Calculated properties

According to r2SCAN+rVV10//rev-vdW-DF2, adsorbed RuCl2(CO)3 on Ru(0001) with preadsorbed Si at 11.8 atoms/nm² (periodic surface cell of 1.02 square nanometres) (remark: the same calculation in rev-vdW-DF2 missed its lab check on clean surfaces; the surface itself rearranges; an adsorbed state may be short-lived; it may split as it lands; the layer has a lower arrangement that the search missed) has a binding energy to the surface (negative if bound) of -4.06 eV and a change in adsorption energy relative to the clean surface (positive = weaker binding) of 1.31 eV.